O11PbV6 (space group Cc, no. 9) by r2SCAN+U -> average atomic basin volume of lead from Bader analysis 19.6 Å3, average atomic basin volume of vanadium from Bader analysis 7.6 Å3, average atomic basin volume of oxygen from Bader analysis 11.6 Å3
K2Mn3(SO4)3(OH)2·2H2O (space group Cmc21, no. 36) by r2SCAN+U -> average atomic basin volume of potassium from Bader analysis 20.4 Å3, average atomic basin volume of manganese from Bader analysis 10.3 Å3, average atomic basin volume of hydrogen from Bader analysis 2.0 Å3, average atomic basin volume of sulfur from Bader analysis 3.5 Å3, average atomic basin volume of oxygen from Bader analysis 15.8 Å3
Y2GaSi3 (space group Imm2) by DFT (r2SCAN) -> average atomic basin volume of yttrium from Bader analysis 16.1 Å3, average atomic basin volume of gallium from Bader analysis 20.7 Å3, average atomic basin volume of silicon from Bader analysis 21.4 Å3
CuNi2Sb (space group Fm-3m, no. 225) by DFT (r2SCAN) -> average atomic basin volume of nickel from Bader analysis 11.6 Å3, average atomic basin volume of copper from Bader analysis 11.3 Å3, average atomic basin volume of antimony from Bader analysis 17.4 Å3
PdTi2Zr (space group P4/mmm, no. 123) by DFT (r2SCAN) -> average atomic basin volume of zirconium from Bader analysis 20.7 Å3, average atomic basin volume of titanium from Bader analysis 13.9 Å3, average atomic basin volume of palladium from Bader analysis 22.4 Å3
NiSc2Sn (space group P21/m, no. 11) by DFT (r2SCAN) -> average atomic basin volume of scandium from Bader analysis 12.3 Å3, average atomic basin volume of nickel from Bader analysis 22.6 Å3, average atomic basin volume of tin from Bader analysis 31.1 Å3
CrAu8Zn2 (space group C2/m) by DFT (r2SCAN) -> average atomic basin volume of chromium from Bader analysis 11.3 Å3, average atomic basin volume of gold from Bader analysis 18.7 Å3, average atomic basin volume of zinc from Bader analysis 11.2 Å3
AgGe2Y2 (space group P4/mbm, no. 127) by DFT (r2SCAN) -> average atomic basin volume of yttrium from Bader analysis 16.4 Å3, average atomic basin volume of silver from Bader analysis 25.6 Å3, average atomic basin volume of germanium from Bader analysis 25.0 Å3